Simulation summary

According to GGA-PBEsol, Cd2 Hg2 Mg1 Te5 in No. 8 has an electron effective mass m* of 0.04 m₀. According to HSE06+D3, Br2 Cl4 Hf3 in No. 156 (-1.5% equibiaxial strain in (0001)) has an electron effective mass m* of 0.54 m₀. At the GGA-PBEsol level, InAl7P2As6 in Pm shows an electron effective mass m* of 0.32 m₀. At the HSE level, Au1 Li1 O4 Sr2 in No. 123 (+1% equibiaxial strain in (001)) shows an electron effective mass m* of 0.91 m₀. At the LDA level, C2 N2 O1 in No. 61 shows an electron effective mass m* of 1.10 m₀. At the GGA-PBEsol level, CaZnPH in R-3m shows an electron effective mass m* of 0.42 m₀. At the rVV10 level, C10H6Se2 in No. 2 (at 1.5 GPa) shows an electron effective mass m* of 1.16 m₀. According to LMBJ, Ge1 O3 Pb1 in No. 59 has an electron effective mass m* of 0.48 m₀. At the GGA-PBEsol level, Pb2Hg3ZnS6 in P3m1 shows an electron effective mass m* of 0.16 m₀. According to rVV10, C6H8I2N2Ni in No. 13 has an electron effective mass m* of 1.76 m₀. According to BLYP, corundum-type In2O3 in R-3c (-4.5% uniaxial strain along [1-100]) has an electron effective mass m* of 0.16 m₀. When unstrained In2O3 (cubic, Ia-3) is measured, the electron mass is 0.3 m_e. According to HSE, high-temperature La2WO6 (-2.25% equibiaxial strain in (001), other strain components zero) has an electron effective mass m* of 1.46 m₀. According to mBJ, C1 Si1 in No. 156 (uniaxial ε_[1-100] = +2%, ε⊥ = 0) has an electron effective mass m* of 0.39 m₀. Measurements on unstrained C1 Si1 (α, P63mc) find an electron mass of 0.62 m_e (weighted average over directions). According to r2SCAN+D3(BJ), C7H5Br2NO2 in No. 2 (remark: doubtful) has an electron effective mass m* of 5.61 m₀. According to WC, SrCaTi4O10 in P1 (-2% biaxial strain in the (100) plane) has an electron effective mass m* of 1.17 m₀. At the optPBE-vdW level, ordered ZnSe0.2Te0.8 in No. 82 shows an electron effective mass m* of 0.07 m₀.